Calculated properties

We ran r2SCAN ΔSCF on r2SCAN+rVV10 geometries on a Hf atom (in Cl3Hf; bonded to 3 Cl, and to N and 2 O of the surface) of the adsorbed product of the step N-H* + HfCl4 → N-HfCl3* + HCl on aminated monoclinic HfO2(001), with 3.8 bridging NH2 and 3.8 bridging OH per nm² (coverage 0.95 per nm²) (remark: not checked against measurements; the surface is metastable, as it has a lower form; the product may have lower forms; less sure for a transition metal in a compound) and found that its core-level Hf 4f7/2 binding-energy shift (relative to Hf bonded to 4 Cl in gaseous HfCl4) is -3.31 eV, its initial-state part of the Hf 4f7/2 shift (relative to Hf bonded to 4 Cl in gaseous HfCl4) is -2.09 eV and its final-state (screening) part of the Hf 4f7/2 shift (relative to Hf bonded to 4 Cl in gaseous HfCl4) is -1.22 eV.